Simulation summary

At the rigid-ion Morse (force field) level, ZrO2 in P4_2/nmc ((110) in-plane biaxial strain of -2.4%) (remark: doubtful) shows a strain energy Es of 31.28 meV atom⁻¹ and a direction-averaged in-plane stress σip (positive for tension) of -19.76 GPa.

According to DFT (PBEsol), Cs2TiF6 in P-3m1 ([1-100] axis strained uniaxially by +1.2%) has a strain energy Es of 0.381 meV atom⁻¹ and a uniaxial tensile stress (negative in compression) of 0.396 GPa.

According to GFN1-xTB (tight binding), Ge9Si in R3m (strained +2.25% in shear between [1-100] and [0001]) has a strain energy Es of 1.163 meV atom⁻¹ and a shearing stress (τ) of 0.676 GPa.

At the MACE-MPA-0+D3(BJ) (machine-learned potential) level, WMo3S7Te in P3m1 ((0001) in-plane biaxial strain of +1%) shows a strain energy Es of 3.441 meV atom⁻¹ and a direction-averaged in-plane stress σip (positive for tension) of 2.900 GPa.

At the SevenNet-0 (machine-learned potential) level, CdZnSSe in Pmm2 ((001) in-plane biaxial strain of +1.6%) shows a strain energy Es of 1.919 meV atom⁻¹ and a direction-averaged in-plane stress σip (positive for tension) of 0.766 GPa.

According to EAM (force field), AuCu I ((001) in-plane biaxial strain of -1%) (remark: doubtful: it relaxed to a cell whose proportions differ from the given one's by over 8%) has a strain energy Es of 0.611 meV atom⁻¹ and a direction-averaged in-plane stress σip (positive for tension) of -0.722 GPa.

According to DFT (PBE), Mg5ZnO6 in C2/m (-1.5% biaxial strain in the (010) plane) has a strain energy Es of 5.180 meV atom⁻¹ and a direction-averaged in-plane stress σip (positive for tension) of -5.546 GPa.

According to DFT (PBEsol), SnS2 in Fd-3m (+2% uniaxial deformation along [110], cell otherwise fixed) has a strain energy Es of 2.266 meV atom⁻¹ and a uniaxial tensile stress (negative in compression) of 1.529 GPa.

According to MACE-MPA-0 (machine-learned potential), Ru2CoNi in R-3m ((11-20) in-plane biaxial strain of -2.4%) has a strain energy Es of 21.72 meV atom⁻¹ and a direction-averaged in-plane stress σip (positive for tension) of -11.96 GPa.

According to PBE+D3(BJ), V2Mo2O11 in R-3m ([0001] axis strained uniaxially by -1.5%) has a strain energy Es of 0.387 meV atom⁻¹ and a uniaxial tensile stress (negative in compression) of -0.621 GPa.

According to DFT (r2SCAN), InGaPAs in Pm (+3% biaxial strain in the (100) plane) has a strain energy Es of 19.53 meV atom⁻¹ and a direction-averaged in-plane stress σip (positive for tension) of 4.137 GPa.

At the DFT (PBE) level, Cd2BiTaO6 in R-3 ((0001) in-plane biaxial strain of -1%) shows a strain energy Es of 2.639 meV atom⁻¹ and a direction-averaged in-plane stress σip (positive for tension) of -2.819 GPa.

According to DFT (LDA), Ga4TeSeS2 in P3m1 ((0001) in-plane biaxial strain of -1.6%) has a strain energy Es of 4.548 meV atom⁻¹ and a direction-averaged in-plane stress σip (positive for tension) of -1.978 GPa.

According to WC, Na6PBi in P-6m2 ((0001) in-plane biaxial strain of +2.25%) has a strain energy Es of 4.630 meV atom⁻¹ and a direction-averaged in-plane stress σip (positive for tension) of 1.147 GPa.

At the PET-MAD-S 1.6+D3(BJ) (machine-learned potential) level, WS2 in P6_3/mmc ([11-20] axis strained uniaxially by +1%) shows a strain energy Es of 1.368 meV atom⁻¹ and a uniaxial tensile stress (negative in compression) of 2.398 GPa.

At the PET-MAD-S 1.6 (machine-learned potential) level, TiO2-II in Pbcn (-1.5% biaxial strain in the (010) plane) shows a strain energy Es of 5.054 meV atom⁻¹ and a direction-averaged in-plane stress σip (positive for tension) of -5.384 GPa.

According to DFT (PBEsol), Na6S5O in P31m ((0001) in-plane biaxial strain of +2.4%) has a strain energy Es of 4.631 meV atom⁻¹ and a direction-averaged in-plane stress σip (positive for tension) of 1.415 GPa.

At the PET-OMat-S (machine-learned potential) level, Ba2TiSnO6 in P4/mmm ((100) in-plane biaxial strain of +1.6%) shows a strain energy Es of 6.039 meV atom⁻¹ and a direction-averaged in-plane stress σip (positive for tension) of 4.228 GPa.

At the DFT (PBE) level, t-HfO2 (under biaxial strain of +2% in the (001) plane, other dimensions fixed) shows a strain energy Es of 15.36 meV atom⁻¹ and a direction-averaged in-plane stress σip (positive for tension) of 10.78 GPa.

According to DFT (r2SCAN), Ge8Se3Te5 in Cm ((001) in-plane biaxial strain of +1.5%) has a strain energy Es of 1.752 meV atom⁻¹ and a direction-averaged in-plane stress σip (positive for tension) of 0.759 GPa.

According to Tersoff (force field), SiO2 in C2 (under biaxial strain of +2% in the (001) plane, other dimensions fixed) has a strain energy Es of 7.678 meV atom⁻¹ and a direction-averaged in-plane stress σip (positive for tension) of 3.196 GPa.

At the revTPSS level, Ge3Si11 in R3m (-0.5% uniaxial strain along [0001]) shows a strain energy Es of 0.288 meV atom⁻¹ and a uniaxial tensile stress (negative in compression) of -0.858 GPa.

According to AM05, 4H-SiC in P63mc (+3% biaxial strain in the (0001) plane) has a strain energy Es of 32.20 meV atom⁻¹ and a direction-averaged in-plane stress σip (positive for tension) of 15.88 GPa.

At the PET-MAD-S 1.6 (machine-learned potential) level, Ru3Pt in P-6m2 (-1.5% biaxial strain in the (0001) plane, other dimensions held) shows a strain energy Es of 13.06 meV atom⁻¹ and a direction-averaged in-plane stress σip (positive for tension) of -10.43 GPa.

At the SevenNet-l3i5+D3(BJ) (machine-learned potential) level, LiNbO3-type LiTaO3 ((0001) in-plane biaxial strain of +2.4%) shows a strain energy Es of 8.325 meV atom⁻¹ and a direction-averaged in-plane stress σip (positive for tension) of 5.102 GPa.

According to PET-OMAD-S+D3(BJ) (machine-learned potential), α-CsCl ((110) in-plane biaxial strain of -0.75%) has a strain energy Es of 0.511 meV atom⁻¹ and a direction-averaged in-plane stress σip (positive for tension) of -0.354 GPa.

At the DFT (PBEsol) level, ScInB2O6 in R-3 (+1.2% uniaxial strain along [1-100]) shows a strain energy Es of 0.977 meV atom⁻¹ and a uniaxial tensile stress (negative in compression) of 2.747 GPa.

At the DFT (PBE) level, Y3Ni6Si2 in Im-3m (+2.4% uniaxial deformation along [111], cell otherwise fixed) shows a strain energy Es of 5.442 meV atom⁻¹.

At the DFT (PBEsol) level, HgZnS2 in P3m1 (strained +6.75% in shear between [1-100] and [11-20]) shows a strain energy Es of 6.388 meV atom⁻¹ and a shearing stress (τ) of 1.356 GPa.

At the MACE-MPA-0 (machine-learned potential) level, PtPdSi2 in Cc ((010) in-plane biaxial strain of +2%) shows a strain energy Es of 7.797 meV atom⁻¹ and a direction-averaged in-plane stress σip (positive for tension) of 4.064 GPa.

At the PET-OMAD-S (machine-learned potential) level, CsCl-type CsAu ([110] axis strained uniaxially by +2%) shows a strain energy Es of 0.926 meV atom⁻¹ and a uniaxial tensile stress (negative in compression) of 0.419 GPa.

According to rigid-ion Morse (force field), Ba2ZrTiO6 in P4/mmm ([001] axis strained uniaxially by +0.5%) has a strain energy Es of 0.265 meV atom⁻¹ and a uniaxial tensile stress (negative in compression) of 1.217 GPa.